{"compound": "HCOOH(ads) → CHOH(ads) + O(ads) on Me-amd-precovered (3.1 nm⁻²) Ru(0001)", "system": "1.59 nm² cell, Me-amd: N,N'-dimethylacetamidinate", "method": "RPBE//rev-vdW-DF2", "remark": "an adsorbed state may be short-lived", "reverse activation barrier from the separately adsorbed products [eV]": 1.19}
{"compound": "SiH2I2* dissociation into SiH2I* and I* on the Si-terminated (112) surface of tetragonal WSi2 with 6.4 preadsorbed Br atoms per nm²", "system": "periodic surface cell of 1.24 square nanometres", "method": "optB88-vdW//rev-vdW-DF2", "remark": "the same calculation in rev-vdW-DF2 missed its lab check on clean surfaces' barriers; the surface itself rearranges; the layer rearranges into a higher form than its reference, and a lower one may exist; the layer has a lower arrangement that the search missed", "reverse activation barrier from the separately adsorbed products [eV]": 1.59}
{"compound": "*N2H4 → *NH2NH + *H on (CH3)3CN*-precovered Mo(321), 3.0 (CH3)3CN* nm⁻²", "system": "periodic surface cell of 1.67 square nanometres", "method": "optB88-vdW//rev-vdW-DF2", "remark": "the same calculation in rev-vdW-DF2 missed its lab check on clean surfaces' barriers; the layer rearranges into a lower form than its reference; the layer has a lower arrangement that the search missed; the search may have missed a lower arrangement of the layer", "reverse activation barrier from the separately adsorbed products [eV]": 1.76}